crystal  space group  system  functional  result
PtFe2  #141  H_i  r2SCAN  binding energy of one added H atom -0.07 eV; volume that one added H atom takes up 0.8 Å³; change of the cell's net moment with one H atom added -0.60 μB; net moment lost on adding one H atom 0.60 μB
Bi4Li2Te  #166  -  r2SCAN+D4  exfoliation energy 22.8 meV/Å²; exfoliation energy without the dispersion term 12.9 meV/Å²
InZn2AsSe2  #31  -  r2SCAN+rVV10  volume 24.3 Å³/atom
Al2GaMn  #139  -  r2SCAN  mean energy of a set of vacancies 0.41 eV